- ordered SrHf0.5Ti0.5O3 (Amm2, No. 38): MACE-MPA-0 (machine-learned potential) B_0 134 GPa
- TaSiC2 (P3m1): PET-MAD-S 1.6 (machine-learned potential) B_0 210 GPa
- Ga6Zn3Nb4Si3 (Pmm2, No. 25): PET-OMat-S (machine-learned potential) B_0 124 GPa
- ordered GaTe0.25Se0.5S0.25 (P3m1, No. 156): PBE+D3(BJ) B_0 31 GPa